Calculated properties

According to mBEEF, ScRhAu2 [P4/mmm, #123] has a volume of 16 Å³ per atom.